Computed values

At the GGA-PBEsol level, a neutral H interstitial defect (H_i) in rocksalt barium monoselenide (space group Fm-3m) (32-site supercell) shows a net spin moment of the cell of 1 μB and a largest spin moment on one atom of 0.371 μB.